tetragonal Sr2ZrTiO6 (space group I4/m, #87), (100) face, 8.4 Å thick; DFT-PBEsol; specific surface energy 1.14 J m⁻²